Calculated properties

PBEsol on HSE06 geometries predicts that a Sr–Ta defect pair (Sr$_{\mathrm{Zr}}$–Ta$_{\mathrm{Zr}}$) in m-zirconia (charge 0, spin 1/2, about C1 symmetry, nucleus: Zr with 7 O at 1.98 to 2.47 Å, 2.1 Å from the atom with the most spin) (remark: this charge is never the stable one; the isotropic part lacks core polarization) has a b(⁹¹Zr) (axial hf coupling, A∥ = a + 2b) of -1.25 MHz.